Q: What does optB88-vdW on rev-vdW-DF2 geometries give for an ordered monolayer of the thiol C2H6S (R-SH → RS* + ½ H2, R = ethyl) on bare Al(111) (4.15 molecules per nm², 2 per cell) (remark: this kind of calculation missed its lab check; such changes were mostly too negative; noisy by about 0.05 eV; a thicker slab binds a little more weakly)?
A: The work function shift ΔΦ on coating is -0.89 eV.

Q: What does r2SCAN+rVV10 on rev-vdW-DF2 geometries give for an ordered monolayer of the alcohol C10H5F17O (R-OH → RO* + H*, R = 1H,1H,2H,2H-perfluorodecyl, H* on a surface anion) on TiO2 (anatase, (101) surface, no adsorbates) (molecular coverage 2.58 nm⁻², 1 per periodic cell) (remark: this kind of calculation missed its lab check; such changes were mostly too negative; protons moved, so the layer isn't quite the equation's product)?
A: The work function shift ΔΦ on coating (vacuum-level step, excluding band bending) is -0.94 eV.

Q: What does r2SCAN+rVV10 on rev-vdW-DF2 geometries give for an ordered monolayer of the phosphonic acid C12H24F3O3P (R-PO(OH)2 → RPO3H* + H*, R = 12,12,12-trifluorododecyl, H* on a surface anion) on bare (10-10) surface of AlN (molecular coverage 2.59 nm⁻², 2 per periodic cell) (remark: this kind of calculation missed its lab check; such changes were mostly too negative; protons moved, so the layer isn't quite the equation's product)?
A: The work function shift ΔΦ on coating (vacuum-level step, excluding band bending) is 1.59 eV.

Q: What does BEEF-vdW on rev-vdW-DF2 geometries give for an ordered monolayer of the phosphonic acid C12H24F3O3P (R-PO(OH)2 → RPO3H* + H*, R = 12,12,12-trifluorododecyl, H* on a surface anion) on bare (10-10) surface of GaN (molecular coverage 4.06 nm⁻², 2 per periodic cell) (remark: this kind of calculation missed its lab check; such changes were mostly too negative; protons moved, so the layer isn't quite the equation's product)?
A: The work function shift ΔΦ on coating (vacuum-level step, excluding band bending) is 2.26 eV.